1. monoclinic ZrO$_2$, defect pair of a F substitutional on O and a Sc substitutional on Zr, charge +1, spin 1/2, on the O site with 3 Zr at a mean 2.09 Å, about C1 symmetry, nucleus: Zr with 7 O at 2.04 to 2.26 Å, 2.26 Å from the atom with the most spin: HSE06 ⁹¹Zr nuclear quadrupole coupling constant (NQCC) -36.3 MHz, EFG asymmetry parameter η 0.49, N↑ − N↓ in the atom's Voronoi cell -0.013 electrons, spin-up minus spin-down s occupation in the atom's PAW sphere -0.002 electrons, p-orbital spin population in the atom's PAW sphere -0.001 electrons, d-projected spin magnetization within the atom's PAW sphere -0.010 electrons
2. HfZrO$_4$ (space group #7), defect pair of a Si substitutional on Hf and a Sr substitutional on Hf, polar orthorhombic phase, Hf and Zr in alternate (001) planes, charge -1, spin 1/2, about C1 symmetry, nucleus: Zr with 7 O at 2.06 to 2.34 Å, 2.15 Å from the atom with the most spin: PBEsol on HSE06 geometries (remark: this charge is never the stable one) ⁹¹Zr nuclear quadrupole coupling constant (NQCC) 33.3 MHz, N↑ − N↓ in the atom's Voronoi cell 0.007 electrons
3. wurtzite AlN (space group #186), defect pair of an Y substitutional on Al and a Zr substitutional on Al, charge -1, spin 1, about Cs symmetry, nucleus: Zr with 5 N at 2.10 to 2.79 Å, part of the defect and with the most spin: r2SCAN on HSE06 geometries (remark: not checked against measurements; sensitive to the k-mesh) ⁹¹Zr nuclear quadrupole coupling constant (NQCC) -29.5 MHz
4. α-Al$_2$O$_3$ (space group #167), defect pair of a La substitutional on Al and a Zr substitutional on Al, charge -1, spin 1, about C1 symmetry, nucleus: Zr with 6 O at 2.08 to 2.24 Å, part of the defect and with the most spin: r2SCAN on HSE06 geometries (remark: not checked against measurements) ⁹¹Zr nuclear quadrupole coupling constant (NQCC) -37.7 MHz
5. cubic Y2O3 (space group Ia-3), Zr on Y's site next to Zr on Y's site, charge -1, spin 1/2, on the Y site with 6 O at a mean 2.28 Å and the Y site with 6 O at a mean 2.28 Å, about C1 symmetry, nucleus: Zr with 6 O at 2.16 to 2.26 Å, part of the defect and with the most spin: PBEsol on HSE06 geometries (remark: not checked against measurements) ⁹¹Zr nuclear quadrupole coupling constant (NQCC) -33.3 MHz
6. monoclinic HfO$_2$, defect pair of a Ti substitutional on Hf and a Zr substitutional on Hf, charge -1, spin 1/2, about C1 symmetry, nucleus: Zr with 7 O at 2.03 to 2.29 Å, part of the defect, 3.85 Å from the atom with the most spin: r2SCAN on HSE06 geometries (remark: not checked against measurements) ⁹¹Zr nuclear quadrupole coupling constant (NQCC) -29.0 MHz
7. zircon-type ZrSiO$_4$, Si vacancy, charge 0, spin 1, about C1 symmetry, nucleus: Zr with 8 O at 2.03 to 2.46 Å, 3.39 Å from the atom with the most spin: r2SCAN on HSE06 geometries (remark: a lower, rearranged state exists; the state is in doubt) ⁹¹Zr nuclear quadrupole coupling constant (NQCC) -44.4 MHz, N↑ − N↓ in the atom's Voronoi cell 0.007 electrons